formula & space group & system & method & result \\
\hline
ZnH2O & P213, No. 198 & - & r2SCAN, harmonic & lowest optical phonon frequency ω_opt(Γ) in r2SCAN (< 0 if imaginary) 81 cm^-1; highest zone-centre mode frequency from r²SCAN, neglecting LO–TO splitting 3633 cm^-1; r2SCAN frequency of the softest cell-doubling mode (imaginary shown as negative) 52 cm^-1; frequency of the most unstable phonon mode from r2SCAN (negative, or 0 if all modes are stable) 0 cm^-1; phonon cutoff frequency from r2SCAN 3635 cm^-1; r²SCAN mean phonon frequency 803 cm^-1 \\
AgScHfSe4 & P4122 & (001) surface & DFT-r2SCAN & surface energy per unit area 0.52 J/m2 \\
Ba2NF & R-3m & (10-14) surface & r2SCAN+rVV10 & semi-local DFT ionization potential (IP) 2.14 eV; semi-local DFT electron affinity (EA) 1.04 eV \\
Sc5Se6S2 & R-3m & (01-12) surface & DFT-r2SCAN & r2SCAN E_ads(H2O, molecular) -0.96 eV \\